ZnReF6 [R-3, #148] by DFT (r2SCAN) => mean atomic volume 13.0 Å^3/atom
AgPSe(1 0 0) surface [Pnma, #62], 6.1 Å film by DFT (r2SCAN) => surface energy per unit area 0.20 J m-2
SrYCuSe3 [Cmcm, #63], Pd_Cu center, 16.7% Pd by DFT-PBEsol => computed maximum bandgap in the neighbourhood of the Fermi energy 0.906 eV, computed HOMO-LUMO energy gap ΔEHL 0.000 eV
RbNaPb2As2(11-20) surface [P3m1, #156], 8.5 Å film by AM05 (remark: doubtful: it includes the strain energy of another functional's geometry) => surface energy per unit area 0.37 J m-2